{"compound": "AlGa3N4", "space_group": "Pmm2, #25", "system": "O_N center (next to 1 Al and 3 Ga), 1 in 16", "method": "HSE", "remark": "doubtful", "net spin moment of the cell [μB]": 0.000, "largest spin moment on one atom [μB]": 0.000}
{"compound": "TlKS3", "space_group": "Cc, #9", "system": "P_S center (next to 2 S), 1 in 24", "method": "TASK", "net spin moment of the cell [μB]": 1, "largest spin moment on one atom [μB]": 0.249}
{"compound": "TaLa2KO6", "space_group": "R3, #146", "system": "W_Ta center, 1 in 4", "method": "TASK", "net spin moment of the cell [μB]": 1, "largest spin moment on one atom [μB]": 0.731}
{"compound": "CuScBaSe3", "space_group": "P21/m, #11", "system": "Br_Se center (next to 1 Cu and 2 Sc), 1 in 12", "method": "GGA-PBEsol", "remark": "doubtful", "net spin moment of the cell [μB]": 0.093, "largest spin moment on one atom [μB]": 0.018}